[ωB97M-V/C-PCM//B3LYP-D4] the aqueous cleavage of the Si-O bond of Si(OH)3-OGe(OH)3 (a cluster model of SiGe's oxide) by HF2⁻ with NH4⁺, 3 further explicit waters, etchant at 1 mol/L, its parts already together, associative path (remark: this method missed its lab check; the change with temperature is unreliable): log10 of the Eyring rate per bond in s⁻¹ (80 °C, 1 mol/L of preassociated etchant) = 4.7
[HSE06 on r2SCAN geometries] amorphous In-Ga-Zn-O (In:Ga:Zn = 2:1:3), In atom (neighbours O at 2.06, 2.08, 2.16, 2.25 and 2.40 Å; nearest metal Zn at 3.23 Å; 2.36 Å from the defect) at interstitial H (charge +1; as a hydroxyl; nearest metals In at 2.4 Å, Zn at 2.4 Å, Zn at 2.5 Å, Zn at 2.6 Å and Zn at 2.7 Å) (remark: such values missed their lab check, which had only other elements; a learned potential made the glass): quadrupole coupling C_Q of ¹¹⁵In = -233 MHz, field-gradient asymmetry η = 0.86
[r2SCAN+rVV10] glassy HfF4, reaction Hf(OCH3)2* + F* + CH3OH(g) → Hf(OCH3)3* + HF(g) at a top Hf atom (originally bonded to 6 F), 1.39 nm^2 surface supercell (remark: not checked against measurements; one site of one small amorphous model): reaction energy of the ligand's uptake = 0.31 eV
[TASK] oxygen vacancy (V_O) in the vicinity of the GeO2/Ge(001) interface, d = 4.8 Å from interface 1 into a-GeO2, local coordination 2 × Ge (remark: one site in one model; one charge is only metastable; not converged with the cell's size; the same calculation in HSE06 missed its lab check): transition level above valence band of Ge (+2/+1) = -1.70 eV